According to r2SCAN+rVV10, 2H-MoSe2 (P63/mmc) with I on 1% of the Se sites (3.2×10²⁰ cm⁻³) (bulk layered crystal, periodic array of neutral dopants, at the undoped r2SCAN+rVV10 lattice, site symmetry 3m) (remark: not checked against measurements) has a mean nearest-neighbor distance of I of 2.748 Å, a displacement of I from the lattice site of 0.27 Å and a mean nearest-neighbor distance of the replaced atom in the undoped host of 2.530 Å.